First-principles data

HSE06-D3(BJ)//r2SCAN+rVV10 gives the reaction Te (adatom) + Si (top layer) → Te (top layer) + Si (adatom) (incorporation of an adatom) on clean Si(001)-2x1 with its in-plane lattice constant changed by +3.0% (2.51 nm² simulation cell) (remark: not checked against measurements; includes a rearrangement of the surface) a reaction energy for incorporation (negative = exothermic) of 0.53 eV.

r2SCAN+rVV10 predicts that the reaction Bi (adatom) + As (top layer) → Bi (top layer) + As (adatom) (incorporation of an adatom) on clean (110) face of GaAs (1.35 nm² simulation cell) (remark: not checked against measurements) has a reaction energy for incorporation (negative = exothermic) of 0.73 eV.

HSE06-D3(BJ)//r2SCAN+rVV10 predicts that the reaction N (adatom) + As (top layer) → N (top layer) + As (adatom) (incorporation of an adatom) on clean Si(001)-2×1 whose outermost atomic layer is As (2.36 nm² simulation cell) (remark: not checked against measurements) has a reaction energy for incorporation (negative = exothermic) of -1.05 eV.

HSE06-D3(BJ)//r2SCAN+rVV10 gives the reaction Te (adatom) + As (top layer) → Te (top layer) + As (adatom) (incorporation of an adatom) on clean Si(001)-2×1 whose outermost atomic layer is As (2.36 nm² simulation cell) (remark: not checked against measurements) a reaction energy for incorporation (negative = exothermic) of 0.90 eV.